compound, symmetry, system, method, remark, result
theta-Al2O3, "C2/m, No. 12", "Si_Al-Si_Al associate, lowest formation energy configuration for each q", DD-r2SCAN, the pair may not be bound; not checked against measurements, "Ω_rel for q = +2 with EF at the valence-band maximum -3.1 Å^3; relaxation volume for q = +2, EF at the CBM 11.4 Å^3; slope of defect formation energy vs. (001) biaxial tensile strain, charge state +2, Fermi level at VBM 26 meV/%; dE_f/dε (uniaxial stress ∥ [100], tensile ε > 0, q = +2, EF = E_VBM) -12 meV/%"
β-Ga2O3, "C2/m, No. 12", "Zn_Ga-Hf_Ga associate, lowest formation energy configuration for each q", HSE06 hybrid DFT, not checked against measurements, "relaxation volume in charge state 0 11.7 Å^3; dE_f/dε for biaxial strain in the (001) plane, tension positive, q = 0 -180 meV/%; strain coefficient of the formation energy for uniaxial stress along [100], tension positive, charge state q = 0 -41 meV/%"
ZnO, -, "Al_Zn-Ag_Zn associate, lowest formation energy configuration for each q", r2SCAN meta-GGA, not checked against measurements, "relaxation volume in charge state 0 3.8 Å^3; dE_f/dε for biaxial strain in the (001) plane, tension positive, q = 0 -42 meV/%; rate of change of the formation energy with uniaxial-stress tensile strain along [100], q = 0, lowest value over orientations -23 meV/%; highest slope of formation energy vs. tensile strain among defect orientations, uniaxial stress along [100], charge 0 -4 meV/%"
alpha-quartz SiO2, -, "N_O-Al_Si associate, lowest formation energy configuration for each q", HSE06 hybrid DFT, not checked against measurements, relaxation volume in charge state 0 16.6 Å^3
cubic diamond (C), -, "Sn_C-Be_C associate, lowest formation energy configuration for each q", HSE06 hybrid DFT, -, "Ω_rel for q = -1 with EF at the valence-band maximum 17.8 Å^3; relaxation volume for q = -1, EF at the CBM 16.9 Å^3; slope of defect formation energy vs. (001) biaxial tensile strain, charge state -1, Fermi level at VBM -920 meV/%; rate of change of the formation energy with uniaxial-stress tensile strain along [110], q = -1, Fermi energy at the valence band edge, lowest value over orientations -524 meV/%; upper limit over orientations of the formation energy vs. tensile strain slope, uniaxial stress along [110], charge -1, Fermi energy at the valence band edge -387 meV/%"
4H-SiC, -, "O_i-Mg_Si associate, lowest formation energy configuration for each q", DD-r2SCAN, not checked against measurements, "relaxation volume in charge state 0 15.8 Å^3; dE_f/dε for biaxial strain in the (001) plane, tension positive, q = 0 -342 meV/%; rate of change of the formation energy with uniaxial-stress tensile strain along [100], q = 0, lowest value over orientations -142 meV/%; highest slope of formation energy vs. tensile strain among defect orientations, uniaxial stress along [100], charge 0 -124 meV/%"
wurtzite GaN, P63mc, "Fe on Ga's site next to a vacancy of N, in its lowest form at each charge", DD-r2SCAN, not checked against measurements, "Ω_rel for q = -1 with EF at the valence-band maximum -4.5 Å^3; relaxation volume for q = -1, EF at the CBM -10.5 Å^3; slope of defect formation energy vs. (001) biaxial tensile strain, charge state -1, Fermi level at VBM -3 meV/%; dE_f/dε (uniaxial stress ∥ [100], tensile ε > 0, q = -1, EF = E_VBM) -1 meV/%"
rutile GeO2, P42/mnm, "interstitial K, in the lowest form on its migration path", r2SCAN meta-GGA, not checked against measurements, "Ω_rel for q = +1 with EF at the valence-band maximum 26.4 Å^3; relaxation volume for q = +1, EF at the CBM 34.7 Å^3"
RuTi, "Pm-3m, No. 221", "C_i, C at its preferred site, with 2 Ru and 4 Ti in its coordination shell", r2SCAN meta-GGA, "rough, from a coarse k-mesh", relaxation volume ΔV_rel 10.1 Å^3
sinoite (Si2N2O), -, "O_N-N_O associate, lowest formation energy configuration for each q", r2SCAN meta-GGA, not checked against measurements, "relaxation volume in charge state 0 -0.4 Å^3; dE_f/dε for biaxial strain in the (001) plane, tension positive, q = 0 -41 meV/%; strain coefficient of the formation energy for uniaxial stress along [100], tension positive, charge state q = 0 -63 meV/%"
c-BN, -, "Mg_B-C_B associate, lowest formation energy configuration for each q", r2SCAN meta-GGA, not checked against measurements, "relaxation volume in charge state 0 8.7 Å^3; min. slope of formation energy vs. (001) biaxial tensile strain across orientational variants of the defect, charge 0 -361 meV/%; largest (most positive or least negative) strain derivative of the formation energy among defect orientations, (001) biaxial tension, q = 0 -321 meV/%; rate of change of the formation energy with uniaxial-stress tensile strain along [110], q = 0, lowest value over orientations -198 meV/%; highest slope of formation energy vs. tensile strain among defect orientations, uniaxial stress along [110], charge 0 -156 meV/%"
GaAs, -, "Pt_Ga, lowest formation energy configuration for each q", DD-r2SCAN, the spin is unsure, "relaxation volume in charge state 0 0.1 Å^3; dE_f/dε for biaxial strain in the (001) plane, tension positive, q = 0 -1 meV/%; strain coefficient of the formation energy for uniaxial stress along [110], tension positive, charge state q = 0 0 meV/%"
ordered Hf0.5Zr0.5O2, "Pc, No. 7", "V_Hf-Ta_Hf associate, ordered alloy, lowest-energy configuration for each charge state", HSE06 hybrid DFT, not checked against measurements, "Ω_rel for q = -3 with EF at the valence-band maximum 4.7 Å^3; relaxation volume for q = -3, EF at the CBM -0.5 Å^3; slope of defect formation energy vs. (001) biaxial tensile strain, charge state -3, Fermi level at VBM -57 meV/%; dE_f/dε (uniaxial stress ∥ [100], tensile ε > 0, q = -3, EF = E_VBM) 37 meV/%"
HfO2, "Pca2_1, No. 29", "Sc_Hf-Sc_Hf associate, lowest formation energy configuration for each q", DD-r2SCAN, not checked against measurements, "relaxation volume in charge state 0 3.6 Å^3; dE_f/dε for biaxial strain in the (001) plane, tension positive, q = 0 6 meV/%; strain coefficient of the formation energy for uniaxial stress along [100], tension positive, charge state q = 0 55 meV/%"
cassiterite (SnO2), -, "Ta_Sn-Al_Sn associate, lowest formation energy configuration for each q", r2SCAN meta-GGA, not checked against measurements, "relaxation volume in charge state 0 -10.2 Å^3; dE_f/dε for biaxial strain in the (001) plane, tension positive, q = 0 105 meV/%; strain coefficient of the formation energy for uniaxial stress along [100], tension positive, charge state q = 0 21 meV/%"
Si, -, "Cr_i-Zn_Si associate, lowest formation energy configuration for each q", HSE06 hybrid DFT, -, "Ω_rel for q = +1 with EF at the valence-band maximum 9.8 Å^3; relaxation volume for q = +1, EF at the CBM 6.9 Å^3; slope of defect formation energy vs. (001) biaxial tensile strain, charge state +1, Fermi level at VBM -75 meV/%; rate of change of the formation energy with uniaxial-stress tensile strain along [110], q = +1, Fermi energy at the valence band edge, lowest value over orientations -65 meV/%; upper limit over orientations of the formation energy vs. tensile strain slope, uniaxial stress along [110], charge +1, Fermi energy at the valence band edge -5 meV/%"
C-type Y2O3, -, "V_Y-Ge_Y associate, lowest formation energy configuration for each q", r2SCAN meta-GGA, not checked against measurements, "Ω_rel for q = -2 with EF at the valence-band maximum 4.2 Å^3; relaxation volume for q = -2, EF at the CBM -4.5 Å^3; min. slope of formation energy vs. (001) biaxial tensile strain across orientational variants of the defect, q = -2, EF = VBM -113 meV/%; (dE_f/dε_∥)_max over orientations, (001) biaxial strain, tension positive, q = -2, EF = E_VBM 17 meV/%; rate of change of the formation energy with uniaxial-stress tensile strain along [110], q = -2, Fermi energy at the valence band edge, lowest value over orientations -134 meV/%; upper limit over orientations of the formation energy vs. tensile strain slope, uniaxial stress along [110], charge -2, Fermi energy at the valence band edge 96 meV/%"
InP, -, "V_In-Zr_In associate, in the lowest-lying minimum on its diffusion path", DFT (PBEsol), the same calculation in r2SCAN missed its lab check, "Ω_rel for q = -2 with EF at the valence-band maximum -24.5 Å^3; relaxation volume for q = -2, EF at the CBM -50.2 Å^3"
ZrC, Fm-3m, "O trapped at a vacancy of C, O next to 6 Zr", r2SCAN meta-GGA, "rough, from a coarse k-mesh", relaxation volume ΔV_rel -1.5 Å^3
Pd, "Fm-3m, No. 225", "vacancy-trapped bromine, Br coordinated by 12 Pd", r2SCAN meta-GGA, "run without spin, though r2SCAN would give the crystal moments; rough, from a coarse k-mesh", relaxation volume ΔV_rel 5.6 Å^3
fluorite CaF2, -, "La_Ca-La_Ca associate, lowest formation energy configuration for each q", HSE06 hybrid DFT, the spin is unsure; not checked against measurements, relaxation volume in charge state 0 23.4 Å^3
Ti2CN, I41/amd, "interstitial B, most stable site, B next to 1 N and 2 C and 1 Ti", r2SCAN meta-GGA, "rough, from a coarse k-mesh", relaxation volume ΔV_rel 8.5 Å^3
AlN, -, "H_i-Hf_Al associate, lowest formation energy configuration for each q", DD-r2SCAN, not checked against measurements, "Ω_rel for q = -1 with EF at the valence-band maximum 13.2 Å^3; relaxation volume for q = -1, EF at the CBM 6.2 Å^3; slope of defect formation energy vs. (001) biaxial tensile strain, charge state -1, Fermi level at VBM -327 meV/%; rate of change of the formation energy with uniaxial-stress tensile strain along [100], q = -1, Fermi energy at the valence band edge, lowest value over orientations -126 meV/%; upper limit over orientations of the formation energy vs. tensile strain slope, uniaxial stress along [100], charge -1, Fermi energy at the valence band edge -110 meV/%"
m-ZrO2, -, "Ti_Zr-La_Zr associate, lowest formation energy configuration for each q", HSE06 hybrid DFT, not checked against measurements, "Ω_rel for q = -1 with EF at the valence-band maximum 10.0 Å^3; relaxation volume for q = -1, EF at the CBM 10.6 Å^3; slope of defect formation energy vs. (001) biaxial tensile strain, charge state -1, Fermi level at VBM -118 meV/%; dE_f/dε (uniaxial stress ∥ [100], tensile ε > 0, q = -1, EF = E_VBM) -85 meV/%"
MgO, -, "Li_Mg-Al_Mg associate, lowest formation energy configuration for each q", DD-r2SCAN, not checked against measurements, "relaxation volume in charge state 0 -4.7 Å^3; min. slope of formation energy vs. (001) biaxial tensile strain across orientational variants of the defect, charge 0 72 meV/%; largest (most positive or least negative) strain derivative of the formation energy among defect orientations, (001) biaxial tension, q = 0 81 meV/%; rate of change of the formation energy with uniaxial-stress tensile strain along [110], q = 0, lowest value over orientations 32 meV/%; highest slope of formation energy vs. tensile strain among defect orientations, uniaxial stress along [110], charge 0 44 meV/%"
CuAu-I ordered In0.5Ga0.5As, "P-4m2, No. 115", "V_In-Si_In associate, ordered alloy, lowest-energy configuration for each charge state", HSE06 hybrid DFT, the spin is unsure; not checked against measurements, "relaxation volume in charge state 0 -35.8 Å^3; dE_f/dε for biaxial strain in the (001) plane, tension positive, q = 0 176 meV/%; formation energy change per unit tensile strain under uniaxial stress along [100] (tetragonal axes), lowest value over orientations, q = 0 48 meV/%; formation energy change per unit tensile strain under uniaxial stress along [100] (tetragonal axes), highest value over orientations, q = 0 124 meV/%"
Ti2AlC, "P6_3/mmc, No. 194", "bound Cl–vacancy pair, with the vacancy on the C site,, Cl coordinated by 6 Ti", r2SCAN meta-GGA, "rough, from a coarse k-mesh", relaxation volume ΔV_rel 5.1 Å^3
Al3Zr, "I4/mmm, No. 139", "V_Al-N_i associate, Al vacancy at Wyckoff 4c, D0_23 structure", r2SCAN meta-GGA, -, relaxation volume V_rel calculated with a supercell of 200 lattice sites 2.1 Å^3; nearest defect atom–Al distance 1.93 Å; N–vacancy-centre distance 2.10 Å; Bader charge on the N point-defect atom -2.46 e
WN, "Pm-3m, No. 221", "bound S–vacancy pair, with the vacancy on the W site,, S with 3 W and 3 N neighbors, host N shifted to off-lattice positions", r2SCAN meta-GGA, "rough, from a coarse k-mesh", relaxation volume ΔV_rel 7.0 Å^3
diamond-cubic Ge, Fd-3m, "Se on Ge's site, in its lowest form at each charge", DD-r2SCAN, -, "Ω_rel for q = +1 with EF at the valence-band maximum 11.3 Å^3; relaxation volume for q = +1, EF at the CBM 19.1 Å^3; slope of defect formation energy vs. (001) biaxial tensile strain, charge state +1, Fermi level at VBM -68 meV/%; dE_f/dε (uniaxial stress ∥ [110], tensile ε > 0, q = +1, EF = E_VBM) -33 meV/%"
NbC, "Fm-3m, No. 225", "bound F–vacancy pair, with the vacancy on the Nb site,, F with 5 Nb and 7 C neighbors, host C shifted to off-lattice positions", r2SCAN meta-GGA, "rough, from a coarse k-mesh", relaxation volume ΔV_rel 0.7 Å^3
β-Si3N4, "P6_3/m, No. 176", "Hf_Si-C_Si associate, lowest formation energy configuration for each q", DD-r2SCAN, not checked against measurements, "Ω_rel for q = +1 with EF at the valence-band maximum 6.8 Å^3; relaxation volume for q = +1, EF at the CBM 9.1 Å^3"